Simulation summary

compound; symmetry; functional; formation enthalpy [eV/atom]; experimental value
CaCdGe2As4; I-4, No. 82; DFT (r2SCAN); -0.32; -
InGaSnO5; P2/m, No. 10; DFT (r2SCAN); -1.92; -
Zn2PI; I-42d, No. 122; DFT (r2SCAN); -0.45; -
Ca2IrPdI; P-6m2, No. 187; DFT (r2SCAN); -0.88; -
ordered Sc2Se0.5S2.5; C2/m, No. 12; DFT (r2SCAN); -2.07; -
TbB2; P6/mmm, No. 191; DFT (r2SCAN); -0.61; -
marcasite FeTe2; -; DFT (r2SCAN); -0.07; formation enthalpy = -17.2 kcal/mol, or -0.249 eV/atom (298 K)
Mg2HgCdSe4; I-42m; r2SCAN+rVV10; -0.96; -
Bi5O7(NO3); P2_1/c, No. 14; DFT (r2SCAN); -1.12; -
tetragonal TlS; I4/mcm, No. 140; r2SCAN+rVV10; -0.33; formation enthalpy = -52.72 kJ/mol, or -0.2732 eV/atom (298 K)
Cu2ZnSnTe2Se2; C2; r2SCAN+rVV10; -0.34; -
TiPt4Zn3; Pmma, No. 51; DFT (r2SCAN); -0.76; -
Ce6ScO12; R-3, No. 148; DFT (r2SCAN); -3.75; -
InGaTe; P3m1, No. 156; hybrid DFT (HSE06); -0.18; -
CuTaO3; C2/m, No. 12; hybrid DFT (HSE06); -2.20; -
TmSc4Ag5; P4/mmm, No. 123; DFT (r2SCAN); -0.28; -
defect chalcopyrite ZnAl2Te4; -; DFT (r2SCAN); -0.58; -
RuAs12O20; I23, No. 197; DFT (r2SCAN); -1.02; -
KH2PO3S; Cm, No. 8; HSE06+D3; -1.63; -
SbTe2; P-3m1, No. 164; vdW-DF-cx; -0.04; -
LaSnO; P4/nmm, No. 129; r2SCAN+rVV10; -2.40; -
Th3Au; Cmcm, No. 63; r2SCAN+rVV10; -0.32; -
CdInAlSe4; I-4, No. 82; r2SCANh; -0.90; -
BaAg2SiTe4; I222, No. 23; r2SCAN+rVV10; -0.61; -
Sr2Ge3O8; C2/m; r2SCANh; -2.32; -
MgAg3Sn; Cmcm, No. 63; DFT (r2SCAN); -0.02; -
Li2FeSiS4; Pmn2_1, No. 31; DFT (r2SCAN); -1.05; -
FeCo6Al5; Cmmm, No. 65; DFT (r2SCAN); -0.46; -
LiBeB; P2_1/m, No. 11; r2SCAN+rVV10; -0.12; -
CuC2S2O6F6; P-1; r2SCAN+U+rVV10; -1.48; -
La3Rh4P4; Immm; DFT (r2SCAN); -1.34; -
Ag2InGaS4; I-42m, No. 121; hybrid DFT (HSE06); -0.58; -